We ran PBE0 on YLuO3 (Pnma, orthorhombic) (biaxial ε∥ = +3%, (100) plane) and found that its calculated band gap is 6.36 eV.